DFT results

DFT-r2SCAN predicts that KReBr6 (R-3) has a near-Fermi-level density of states (DOS, window half-width ≈ 0.2 eV) of 0.496 states/eV per atom, a spin polarization near the Fermi level of 99.96 % and a largest local magnetic moment (spin contribution) of 1.793 μ_B.

DFT-HSE06 predicts that Ga2GeS5 (Cmcm) has a calculated band gap Eg of 1.88 eV.